compound & space group & case & theory & calculated band-gap energy [eV] \\
\hline
IrNb & - & slab cut parallel to the (101) plane, about 9 Å thick, with Mn for the outermost Nb & HISS & 0.0 \\
NbZrHfS$_6$ & P312, trigonal & 2D sheet, 2 layers & HSE06+D3(BJ) & 0.0 \\
Y3ZnGa3Ge2 & P-62m & (10-10) surface, 6.1 Å film & HSE06 hybrid DFT & 0.0 \\
MgSnAt4 & C2/m & sheet, 2 layers & r²SCAN+D3(BJ) & 1.9 \\
IrHf$_2$ & I4/mmm, tetragonal & - & DFT-LDA & 0.0 \\
Ag$_8$Rh(100) slab & I4/mmm, tetragonal & 8.5 Å film & HSE12s & 0.0 \\
Nb3Al2 & P4/mbm & - & DFT-LDA & 0.0 \\
Ca3Ag2F8 & P2/m & (100) surface, 6.7 Å film & HSE06 hybrid DFT & 4.0 \\